When a pair made of Ga incorporated on the In sublattice and N incorporated on the O sublattice in bixbyite In2O3 (space group Ia-3) (charge +1, on the In site with 6 O at 2.13 to 2.23 Å, atom: Ga with 1 N at 1.92 Å and 5 O at 1.96 to 2.36 Å, part of the defect) is calculated with r2SCAN, the ground-state Bader charge of Ga is 1.87 e. When the reaction Al(iPr-amd)(CH3)2* → Al(iPr-amd)(CH3)* + CH3* on Co(0001) (iPr-amd: N,N'-diisopropylacetamidinate) is calculated with rev-vdW-DF2 (remark: this method puts whole depositions too far uphill), the surface reaction energy ΔE, each adsorbate in its own cell is -0.85 eV. When a silylation intermediate (ZrF4 + SiHCl3 → Zr(SiCl3)F3 + HF, gas phase) (singlet electronic state, Zr still bonded to F and H newly bonded to F, no other reacting bonds present) is calculated with ωB97X-D3(BJ), the r(Zr–F) of the scissile bond is 2.38 Å, the Mayer bond order of the Zr–F bond broken in the reaction is 0.22, the r(H–Si) of the scissile bond is 2.20 Å, the Mayer bond order of the H–Si bond broken in the reaction is 0.18, the Zr-Si internuclear distance for the bond formed in going from reactants to products is 3.48 Å and the MBO(Zr–Si) for the bond formed during the reaction is 0.00. We ran HSE06 on r2SCAN geometries on an In atom (bonded to 5 O; 3.19 Å from the defect) at interstitial H (charge +1; as a hydroxyl; nearest metals Ga at 2.5 Å, In at 2.6 Å, Ga at 2.7 Å, Ga at 2.8 Å and In at 3.2 Å) in amorphous In-Ga oxide (In:Ga = 1:2) (remark: such values missed their lab check, which had only other elements; a learned potential made the glass) and found that its quadrupole coupling constant C_Q of ¹¹⁵In is 221 MHz. When Cu(Me-amd) + H → Cu(CH3NC(CH2)NCH3) + H2 in the gas phase (Me-amd: N,N'-dimethylacetamidinate) is calculated with CCSD(T)//ωB97X-D3(BJ) (remark: the same calculation in ωB97M-V missed its lab check on activation energies; its basis overbinds saddles with such heavy atoms, so the barrier is probably too low), the activation enthalpy at 298 K relative to the separated reactants on the doublet surface is 31.3 kJ/mol. When a pair made of Mg incorporated on the Al sublattice and Y incorporated on the Al sublattice in α-Al2O3 (space group R-3c) (minimum-energy configuration at every charge state) is calculated with DD-r2SCAN (remark: its two charges lie on unlike sites or axes; not checked against measurements), the (0/−) charge transition level above the VBM is 2.09 eV, the pressure coefficient of the (0/-1) transition level relative to the valence band maximum is 6 meV/GPa and the pressure derivative of the (0/-1) level depth below the conduction-band minimum is 44 meV/GPa. We ran rev-vdW-DF2 on the reaction HCOOH* → HCOO* + H* on Rh(211) precovered with 1.7 hfac per nm² (1.78 nm² cell, hfac: hexafluoroacetylacetonate) (remark: this method missed its lab check on clean surfaces' barriers; the layer has a lower arrangement that the search missed; the search may have missed a lower arrangement of the layer) and found that its forward barrier Ea,fwd, referenced to the adsorbed reactant is 0.55 eV and its reverse activation energy relative to the separately adsorbed products is 1.26 eV. We ran ωB97M-V/SMD//B3LYP-D4 on the aqueous cleavage of the Si-Si bond of Si(OH)3-Si(OH)3 (a cluster model of silicon) by HF (3 further explicit waters, etchant at 1 mol/L, associative path) (remark: this method missed its lab check) and found that its Gibbs free energy of the product complex relative to the separated reactants at 25 °C is -136.9 kJ/mol.